First-principles data

[r2SCAN meta-GGA] cubic diamond (C), Mg_C–B_C pair, charge +1, C3v symmetry: interatomic distance d_B–C from the defect B, averaged over 3 adjacent C atoms = 1.521 Å, total spin moment m_spin = 2 Bohr magnetons